First-principles data

YCu₂Sb₂O₄S₂ (space group I4/mmm, #139); r2SCAN+rVV10; calculated electronic band gap 0.00 eV
ScTiO₃ (space group R-3, #148); r2SCAN+U; total magnetic moment per atom 0.00 μ_B/atom
TaIr₅Ga₄ (space group P4/mmm, #123); r²SCAN; electronic density of states N(EF) with SO coupling 0.26 per eV per atom
CsCl-type YbRh; r²SCAN; B0 109 GPa
MnPd14Sb (space group P4/mmm), 121Sb Mössbauer spectrum; r²SCAN; Sb isomer shift relative to InSb 1.91 mm/s; Sb quadrupole interaction eQV_zz 1.42 mm/s; Vzz at the Sb nucleus -3.23 ×10²¹ V/m²; ηQ(Sb) 0.00
NiAlCrO4 (space group P4122); r2SCAN+U; number of 2p electrons per oxygen atom in filled states 5.2; O 2p-band center vs. VBM (occupied states) -3.57 eV
Y₅SbTe₅ (space group C2/m, #12); HSE06; calculated electronic band gap 0.00 eV
Zr₃TaC₄ (space group Cmmm, #65); r²SCAN; number of 4d electrons per zirconium atom in filled states 2.8; number of 5d electrons per tantalum atom in filled states 3.5; number of 2p electrons per carbon atom in filled states 3.3; EF-referenced center of mass of the occupied C 2p partial DOS -3.42 eV
La₂Fe₂B₂C (space group C2/m, #12); r²SCAN; total magnetic moment per atom 0.00 μ_B/atom
Sr₂Ag₄In₃ (space group Cmce, #64); r²SCAN; average Sr Bader charge 1.36 e; average Ag Bader charge -0.61 e; average In Bader charge -0.09 e
BaSr₂GaO (space group P4/mmm, #123); r2SCAN+rVV10; average Ba Bader charge 1.10 e; average Sr Bader charge 1.29 e; average Ga Bader charge -2.14 e; average O Bader charge -1.54 e
SrHgPaCl6 (space group P-31c); r2SCAN+rVV10; calculated minimum direct band gap 1.27 eV; calculated band-gap energy (incl. SOC) 0.98 eV
ordered Cs₁.₅K₀.₅MoS₄ (space group P-3m1, #164); r2SCAN+rVV10; magnitude of the Mo quadrupole coupling constant 1.09 MHz; highest nuclear quadrupole resonance frequency of molybdenum 0.328 MHz
Y₂Ni₃CuSi₄ (space group P-4m2, #115); r²SCAN; width of the photon-energy range with hyperbolic dispersion 0.00 eV; ⟨ε2^inter⟩ (800–2500 nm) 27
C₂₆H₃₄Ag₂N₁₀O₆ (space group P-1, #2); r2SCAN+rVV10; ΔHf -0.25 eV per atom
RhAgZn₂ (space group P4/mmm, #123); r²SCAN; partial DOS of Rh 4d states at EF per eV and Rh atom 0.34; partial DOS of Ag 4d states at EF per eV and Ag atom 0.039; partial DOS of Zn 3d states at EF per eV and Zn atom 0.010
NpPuO5 (space group C2/c); r2SCAN+U; Js 0.52 T
CsUTe₂Cl (space group P2₁/m, #11); HSE06; calculated electronic band gap 1.54 eV
Hf₃Se (space group Cmcm, #63); r²SCAN; number of 5d electrons per hafnium atom in filled states 3.1; EF-referenced center of mass of the occupied Hf 5d partial DOS -2.17 eV; number of 4p electrons per selenium atom in filled states 4.3; EF-referenced center of mass of the occupied Se 4p partial DOS -6.22 eV
MgCrP₂O₇ (space group P-1, #2); r2SCAN+U; Nv at room temperature 1.3e+21 cm^-3; energy offset ΔE to the next same-spin valence band 0.00 eV; absolute energy difference between the majority- and minority-spin VBMs 2.33 eV
La4Al6O15 (space group C2/c); r²SCAN; atomic volume 13.5 Å³ per atom
La4OS4Cl2 (space group Cmc21); r2SCAN shifted to the HSE06 gap; n(0) 2.30; clamped-ion dielectric permittivity ε(∞) 5.29; real refractive index (589 nm) 2.40; static electronic birefringence 0.052; Δn(589 nm) 0.064; Vd 17
CaAl₄ (space group I4/mmm, #139); r²SCAN; interband part of Im ε(ω) at a photon energy of 0.5 eV 25; interband part of Im ε(ω) at a photon energy of 0.75 eV 15; interband part of Im ε(ω) at a photon energy of 1 eV 19; interband part of Im ε(ω) at a photon energy of 1.25 eV 24; interband part of Im ε(ω) at a photon energy of 1.5 eV 23; interband part of Im ε(ω) at a photon energy of 2 eV 34
HfFeSi₂ (space group Immm, #71); r²SCAN; second-order elastic constant C44 126 GPa; second-order elastic constant C55 102 GPa; second-order elastic constant C66 107 GPa
Li₄CrU₃S₈ (space group C2/m, #12); r²SCAN; electronic density of states N(EF) with SO coupling 0.20 per eV per atom
Hf2RuAl3 (space group R-3m); r²SCAN; width of the photon-energy range with hyperbolic dispersion 0.00 eV; ⟨ε2^inter⟩ (800–2500 nm) 43
LaPt₂In (space group Amm2, #38); r²SCAN; number of 5d electrons per lanthanum atom in filled states 2.1; EF-referenced center of mass of the occupied La 5d partial DOS -3.64 eV; number of 4f electrons per lanthanum atom in filled states 0.3; EF-referenced center of mass of the occupied La 4f partial DOS -2.61 eV; number of 5d electrons per platinum atom in filled states 9.0; EF-referenced center of mass of the occupied Pt 5d partial DOS -3.49 eV
C₄H₇N₃O (space group P2₁/c, #14); r2SCAN+rVV10 shifted to the HSE06 gap; n(0) 1.64; clamped-ion dielectric permittivity ε(∞) 2.70; real refractive index (589 nm) 1.66; static electronic birefringence 0.158; Δn(589 nm) 0.168; Vd 51
RbCoTiTe₃ (space group P2₁/m, #11); r2SCAN+rVV10; average QTAIM atomic volume of Rb 28.8 Å^3; average QTAIM atomic volume of Co 14.9 Å^3; average QTAIM atomic volume of Ti 11.0 Å^3; average QTAIM atomic volume of Te 40.0 Å^3
K₄Ce₃S₈ (space group R-3m, #166); r2SCAN with spin–orbit coupling; spin-splitting energy ΔE (VB) 0.00 meV; spin-splitting parameter α of the valence band 0.00 eV Å; energy separation of the spin-split conduction bands 0.00 meV; spin-splitting coefficient α for conduction electrons 0.00 eV Å
C₃H₅N₂O₄PZn (space group P2₁/c, #14); HSE06; calculated electronic band gap 5.96 eV
CaY₃Mg₈ (space group P3m1, #156); r²SCAN; average Ca Bader charge 1.26 e; average Y Bader charge 1.12 e